Simulation summary

Crystal  Symmetry  Method  Remark  Result
Zr$_5$Ag  No. 123  PET-MAD-S 1.6 (machine-learned potential)  without LO-TO splitting  highest-frequency Γ mode without LO–TO splitting 166 cm⁻¹
Na2LaBiTe2S2  P2/m  PBEsol  -  isotropic shear modulus μ (Hill approximation) 19.46 GPa; Young's modulus E in the Hill approximation 48.68 GPa; highest zone-center phonon frequency of the computed cell 217.8 cm⁻¹; VRH Poisson's ratio 0.251; polycrystalline longitudinal elastic wave velocity v$_l$ 3.390 km s⁻¹; shear sound speed (polycrystalline) 1.956 km s⁻¹
V$_3$W$_2$  No. 139  PBEsol  without LO-TO splitting  highest-frequency Γ mode without LO–TO splitting 301 cm⁻¹
Cd6Te5Se  P31m  SevenNet-0 (machine-learned potential)  -  cell volume per atom 35.3 Å³ per atom